Computed values

Crystal  Symmetry  System  Method  Remark  Substitution energy [eV]
orthorhombic ordered Si0.125Ge0.875  Amm2  Ga_Ge (site 4 of 5), 1 of 28 replaced  rSCAN  doubtful: it includes the strain energy of another functional's geometry  0.1
trigonal HfNbAlC  P-3m1  B_C (next to 6 Nb), 1 of 8 replaced  LDA  doubtful: it includes the strain energy of another functional's geometry  0.4
rhombohedral BaSrNBr  R3m  O_N, 1 of 7 replaced  MACE-MPA-0 (machine-learned potential)  -  -3.6
CoNiTi2O6  R3  Fe substituting for Co, 1 in 4  r2SCAN  doubtful: it includes the strain energy of another functional's geometry  -0.1